a mean-field microkinetic model on r²SCAN+rVV10//rev-vdW-DF2 (worse than guessing on published processes) predicts that a TiF$_{4}$/purge/SiH$_{4}$/purge/H$_{2}$/purge thermal ALD cycle for TiSi$_{2}$ on C54-TiSi$_{2}$(111) (Si-terminated) (doses: 10 Pa for 2 s then 100 Pa for 10 s then 100 Pa for 10 s, with 5 s purges) (remark: this model missed its lab check; some by-products' volatility is assumed; saturation is unsure, as dense layers rebuild the surface; self-limited growth) has a net Si atom uptake per ALD cycle at 200 °C of 0.37 atoms/nm², a net Ti atom uptake per ALD cycle at 200 °C of 0.19 atoms/nm², a net Si atom uptake per ALD cycle at 300 °C of 2.8 atoms/nm² and a net Ti atom uptake per ALD cycle at 300 °C of 1.4 atoms/nm². HSE06 hybrid DFT gives the Cl–vacancy complex ($\mathrm{Cl_{O}}$–$\mathrm{v_{Al}}$) in sapphire (Al$_{2}$O$_{3}$) (charge +1, spin 1/2, about C1 symmetry, nucleus: O with 3 Al at 1.78 to 1.87 Å, 4.3 Å from the atom with the most spin) (remark: the ground state is unsure) a smallest-magnitude principal value of the ¹⁷O hyperfine tensor of -1.80 MHz, a ¹⁷O A-tensor eigenvalue of intermediate magnitude of -1.95 MHz, a ¹⁷O HFC principal value A$_{ii}$ (greatest in magnitude) of -15.1 MHz and a core-polarisation term of the isotropic ¹⁷O HFCC of 3.48 MHz. ωB97M-V//ωB97X-D3(BJ) predicts that the Ge(OH)$_{2}$⁺ + F + 2e⁻ channel in electron ionization of gaseous GeF(OH)$_{2}$ (remark: not checked against measurements) has a minimum energy thermochemically required for the reaction at 0 K of 12.76 eV. r²SCAN with half a core hole gives an O atom (neighbours Ga at 1.83 Å (which has 4 O), Ga at 1.97 Å (5 O), In at 2.15 Å (6 O)) in amorphous In-Ga-Zn oxide (In:Ga:Zn = 4:2:3) (defect-free, quenched sample 1, 1 eV broadening, energy scale calibrated to ZnO's measured peak) (remark: such values missed their lab check; a learned potential made the glass) an onset energy of the oxygen K-edge NEXAFS spectrum at the 0.25 Mb level of 532.33 eV, an O K-edge absorption centroid position in the 528–548 eV window of 538.95 eV, a photon energy of the 1st of 2 absorption maxima at the oxygen K edge of 534.6 eV and a photon energy of O K-edge absorption peak 2 of 2 of 539.8 eV. r2SCAN meta-GGA gives an O atom (bonded to 2 In and 1 Ga; 3.56 Å from the defect) at interstitial H (charge -1; as a hydroxyl; nearest metals Zn at 2.6 Å, In at 2.6 Å, In at 2.7 Å, Ga at 3.0 Å and In at 3.4 Å) in amorphous phase of InGaZnO$_{4}$ (270 K/ps quench) (remark: not checked against measurements; a learned potential made the glass; metals trap two of the electrons, and in HSE06 such forms are almost never as stable as charge +1; without the cell's charged background, about 0.2 eV higher per unit of positive charge; with the core hole its sign may differ) an initial-state O 1s core-level shift (CLS) from the mean O binding energy in the defect-free film of -0.30 eV and an O 1s BE shift (initial state only, same atom, defective minus pristine) of -0.36 eV. r2SCAN meta-GGA gives a Si interstitial ($\mathrm{Si_{i}}$) in Pd2 Si1 (P$\bar{6}$2m) (remark: not checked against measurements; the crystal distorts easily, so it may depend on the cell) an effective defect formation energy in the stoichiometric compound at 300 °C of 0.54 eV. PBEsol ΔSCF on r²SCAN geometries gives the Ge–H complex ($\mathrm{Ge_{Si}}$–$\mathrm{H_{i}}$) in β-Si$_{3}$N$_{4}$ (charge -1, atom: Ge with 3 N at 1.96 to 2.03 Å, part of the defect) (remark: such values missed their lab check) a Ge 2p binding energy minus that of germanium substituting for silicon in charge state 0 of -2.01 eV. ωB97M-V/SMD//B3LYP-D4 gives the wet-etch step in which liquid water breaks the Si-C bond of Si(CH$_{2}$SiH$_{3}$)$_{2}$F-CH$_{2}$SiH$_{3}$ (cluster model for SiC or SiCO) (extra explicit H2O: 3, medium: pure water, mechanism: associative) (remark: this method missed its lab check) an effective activation Gibbs energy at 25 °C (maximum rise above the lowest preceding minimum, reactants included) of 181.5 kJ mol⁻¹ and a common logarithm of the transition-state theory (TST) rate per bond per second in pure water at 25 °C of -19.0. r²SCAN+rVV10 predicts that wurtzite-structure ZnO with 25% of its cation sites occupied by Be ((0001)-oriented film at -3% biaxial strain, single Zn$_{36}$Be$_{12}$O$_{48}$ special quasirandom structure) (remark: not checked against measurements) has a lattice parameter a of 2.996 Å and a c-axis lattice constant of 5.132 Å. r²SCAN+rVV10 predicts that the reaction Cl* + H* → HCl(g) (recombinative desorption) at neighbouring atoms of two dimers in one row (Si-Cl and Si-H) on H-terminated Si(001)-(2×1) apart from the reaction site, with one subsurface C atom directly below the reaction site (2.36 nm² surface cell) (remark: the saddle may be that of another motion) has a zero-point correction to the activation barrier of -0.07 eV. harmonic transition-state theory on RPBE//rev-vdW-DF2 gives the SiH$_{3}$SiHSiH$_{3}$* → SiH$_{3}$SiH* + SiH$_{3}$* step on the Si-terminated IrSi(011) surface, indexed with b < a < c (remark: an adsorbate has partly split) a log10 of the forward rate coefficient in s⁻¹ at 200 °C of 5.6, a log10 of the forward rate coefficient in s⁻¹ at 300 °C of 6.7 and a log10 of the forward rate coefficient in s⁻¹ at 400 °C of 7.5. HSE06-D3(BJ)//r²SCAN+rVV10 predicts that the etch reaction SnF4(s) + 3 Hacac(g) → SnF(acac)3(g) + 3 HF(g) of SnF$_{4}$(s) (I4/mmm) (remark: only r2SCAN+rVV10 has a lab check's verdict) has an overall reaction energy per atom removed of 1.56 eV. scalar-relativistic r²SCAN gives an isolated system of one neutral arsenic atom and one neutral bismuth atom (lowest electronic state found, relative to the separated-atom limit) (remark: not checked against measurements) an E$_{int}$ at R = 0.8 Å of 620.2 eV, an E$_{int}$ at R = 0.9 Å of 381.2 eV and an E$_{int}$ at R = 1 Å of 237.3 eV. rev-vdW-DF2 gives COOH adsorbed on the Ru (10$\bar{1}$1) facet a minimum adsorbate–surface O–Ru distance of 2.12 Å, a minimum adsorbate–surface C–Ru distance of 2.12 Å, a longest intra-adsorbate O-C bond length of 1.36 Å and an adsorbate O–H bond length of 0.98 Å. r2SCAN meta-GGA predicts that Au on Cu's site in Cu (Fm-3m) (remark: the same calculation in PBEsol missed its lab check) has a triply degenerate eigenvalue of the elastic dipole tensor (> 0 for dilatation of the crystal) of 7.1 eV. B2GP-PLYP-D3(BJ)//ωB97X-D3(BJ) gives dissociative electron capture by gaseous RuCl(CO)$_{3}$ to give Ru(CO)$_{3}$ + Cl⁻ (remark: not checked against measurements) a minimum energy thermochemically required for the reaction at 0 K of -0.27 eV. PBE0-D3(BJ)/SMD//B3LYP-D4 gives the aqueous cleavage of the Si-N bond of SiH(OH)2-NHSiH3 (a cluster model of silicon nitride) by HF2⁻ (3 further explicit waters, etchant at 1 mol/L, associative path) (remark: this method missed its lab check; ωB97M-V's Si-N barriers are far below those from measured etch rates) an effective activation Gibbs energy at 25 °C (maximum rise above the lowest preceding minimum, reactants included) of 53.2 kJ mol⁻¹ and a decadic logarithm of the Eyring–Polanyi rate per bond in s⁻¹ at 25 °C with etchant at 1 mol dm⁻³ of 3.5. B2GP-PLYP-D3(BJ)//ωB97X-D3(BJ) predicts that the VOF$_{2}$⁺ + F + 2e⁻ channel in electron ionization of gaseous VOF$_{3}$ (remark: not checked against measurements) has a minimum energy thermochemically required for the reaction at 0 K of 15.08 eV. G0W0@r²SCAN + r²SCAN+rVV10 relaxation energies gives an As-for-Ga substitution ($\mathrm{As_{Ga}}$) in zinc blende GaSb (F$\bar{4}$3m) (remark: an unsure finite-size correction; spin-orbit coupling matters here, and is left out; not converged with the cell's size; not checked against measurements) a (+/0) donor level above the valence band of 0.47 eV. r²SCAN with HSE06 band edges + a polaron self-interaction correction gives a B-for-Al substitution ($\mathrm{B_{Al}}$) in YAG (Y$_{3}$Al$_{5}$O$_{12}$) (Ia$\bar{3}$d) (Wyckoff position 24d, 4-fold coordinated by O, mean distance 1.77 Å, chemical potentials at the lowest formation energy: Δμ(B) = -5.15 eV, Δμ(Al) = -6.62 eV (referenced to the elements)) (remark: not checked against measurements) a charge-state +1 formation energy (E$_{F}$ at the VB maximum) of -0.47 eV. r²SCAN+rVV10 gives Ba-doped polar orthorhombic HfO$_{2}$ (Pca2₁) with Ba on 3.12% of cation sites and charge-compensating vacancies on 1.56% of O sites ((111)-oriented film at +1% biaxial strain, single Hf$_{31}$BaO$_{63}$ special quasirandom structure) an average effective coordination number of Ba of 7.0, an average bond length of Ba of 2.597 Å, an average effective coordination number of Hf of 6.6, an average bond length of Hf of 2.134 Å, an average effective coordination number of O of 3.3 and an average bond length of O of 2.134 Å. r²SCAN+rVV10//rev-vdW-DF2 predicts that Ir(acac)3(ads) on Ir(111) (acac: acetylacetonate) (remark: the same calculation in rev-vdW-DF2 missed its lab check) has an energy of adsorption (negative = exothermic) of -3.06 eV and an E$_{form}$ using solid Ir and CH$_{4}$, H$_{2}$O and H$_{2}$ gases as references of 16.26 eV. PBEsol ΔSCF on r²SCAN+rVV10 geometries gives an O atom (in a molecule with no bond to the surface; bonded to C; accepting 2 H bonds from O) of intact adsorbed hexafluoroacetylacetone (enol) on a-SiO$_{2}$ with OH coverage of 4.1 nm⁻² (adsorbed at a surface density of 0.69 × 10¹⁴ per cm²) (remark: its lab check passed, but had no case like this; one small patch, and a learned potential made the glass; the surface is metastable, as it has a lower form) an O 1s BE (vs. E$_{vac}$ of the adsorbate-free surface, one-point calibration to experiment) of 538.47 eV and an O 1s binding energy shift relative to the substrate peak of 0.31 eV. RPBE on rescaled r²SCAN geometries gives an unsupported nanowire of diameter 0.75 nm with its axis along [111], made of Al (Fm$\bar{3}$m) (19 atoms per unit cell, T = 300 K, transport along the wire axis) (remark: not checked against measurements) a ballistic conductance for a Fermi level shift of -0.2 eV of 1.64 G₀, a ballistic conductance for a Fermi level shift of -0.1 eV of 3.33 G₀, a ballistic conductance for a Fermi level shift of +0.1 eV of 5.03 G₀ and a ballistic conductance for a Fermi level shift of +0.2 eV of 3.80 G₀.